Formula  Symmetry  Method  Result
Co3Gd2Si5  Ibam  r²SCAN  maximum integrated spin magnetization within an atomic sphere 7.03 μ_B; total energy of the lowest non-AM ordering minus that of the lowest AM ordering -21 meV per magnetic atom
ErNiGa2  Cmcm  r²SCAN  σ_abs/V for a small spherical nanoparticle in water at λ = 400–700 nm 16 μm²/μm³; σ_abs/V for a small spherical nanoparticle in water at λ = 700–1350 nm 5.1 μm²/μm³
AgMgSe4Sn  Imma  r2SCAN+rVV10  first-neighbor distance r(Ag–Se) 2.54 Å; first-neighbor distance r(Sn–Se) 2.65 Å; first-neighbor distance r(Mg–Se) 2.69 Å
Ga6NNb10  P-31m  r²SCAN  elastic stiffness constant C11 345 GPa; elastic stiffness constant C12 124 GPa; elastic stiffness constant C13 101 GPa; elastic stiffness constant C33 322 GPa; elastic stiffness constant C44 110 GPa; elastic stiffness constant C15 16.3 GPa
Ba2Cr2F2OSe2  I4/mmm  r²SCAN  Ba 5p orbital occupancy per atom 5.9; band center ε_5p − EF of occupied Ba states -13.53 eV; Cr 3d orbital occupancy per atom 4.6; band center ε_3d − EF of occupied Cr states -2.35 eV; O 2p orbital occupancy per atom 5.1; band center ε_2p − EF of occupied O states -5.44 eV
Cl5Cs2FPb2  Amm2  r2SCAN+rVV10  me* (DOS) 0.71 mₑ; effective density of states at the conduction band edge at room temperature 1.5e+19 cm⁻³; CB1–CB2 separation 0.24 eV; effective mass of holes 0.33 mₑ; m*_DOS,h 0.35 mₑ; valence band effective density of states Nv at room temperature 5.1e+18 cm⁻³
AcO6PtSn  P-31c  r²SCAN  density of states at the Fermi level with spin-orbit coupling 0.58 per eV per atom
CsI4KSn  I4mm  r2SCAN+rVV10  E(VB) − E(VB−1) 1.53 eV
Al3Ti8  C2/m  r²SCAN  total magnetic moment per atom 0.00 Bohr magnetons per atom
Br6Mg2V  C2/m  r2SCAN+U+rVV10  conduction-band effective mass along b 1.8 mₑ; effective electron mass at 16° to the [101] direction 42 mₑ
Lu3O10U2  C2/m  HSE06  max abs(m) in U atomic spheres 0.83 μ_B
CaLa2Sb2  P4/mbm  r2SCAN+rVV10  E_form -1.27 eV per atom
Cl11Gd6Ir  C2/m  r2SCAN+rVV10  calculated band gap 0.54 eV
Ag3O4Ta  C2/c  r²SCAN  electric field gradient Vzz at Ta 7.41 ×10²¹ V/m²; Ta quadrupolar asymmetry parameter ηQ 0.64; magnitude of e²qQ/h at the Ta site 568 MHz; highest nuclear quadrupole resonance frequency of tantalum 116 MHz
B2Ce3Ir2N3  I4/mmm  r²SCAN  E_form -1.34 eV per atom
CuSnTe2  P2/m  r2SCAN+rVV10  imaginary part of the interband dielectric function at 3 eV 18; imaginary part of the interband dielectric function at 5 eV 8.3